{"compound": "tetragonal Ba4Ge3O10", "space_group": "I4/mmm", "system": "ε = +1.5% along [110], all other strain components zero", "method": "DFT (PBEsol)", "calculated smallest direct gap [eV]": 0.689}
{"compound": "tetragonal Al2SrS4", "space_group": "I422", "method": "DFT (PBEsol)", "volume [Å³ per atom]": 23}
{"compound": "orthorhombic GaMgAsO", "space_group": "Pca21", "method": "r2SCAN meta-GGA", "density [g/cm³]": 4.558, "mean distance to the nearest neighbour [Å]": 2.103, "lattice constant a [Å]": 6.245, "lattice constant b [Å]": 7.185, "lattice constant c [Å]": 6.006, "mean distance from the As site to its 4 nearest neighbours [Å]": 2.459}
{"compound": "monoclinic Ga2S2Te", "space_group": "Cc", "method": "vdW-DF-cx", "calculated band gap [eV]": 1.6}
{"compound": "PtAl", "space_group": "P4/nmm", "method": "PET-OMAD-S (machine-learned potential)", "volume [Å³ per atom]": 15}
{"compound": "cubic MoBaO3", "method": "WC", "density of states within about 0.4 eV of the Fermi level [states/eV per atom]": 0.399}
{"compound": "In2Al5N4As3", "space_group": "Cm", "system": "on the lattice of In2Ga5N4As3", "method": "r2SCAN+SOC", "density of states within about 0.4 eV of the Fermi level [states/eV per atom]": 0.064}
{"compound": "Li4AgNI2", "space_group": "Immm", "method": "DFT (PBEsol)", "lowest optical phonon at the zone centre (negative if imaginary) [cm⁻¹]": 54.53, "mean electronic relative permittivity": 4.928, "long-wavelength refractive index (mean over directions)": 2.220}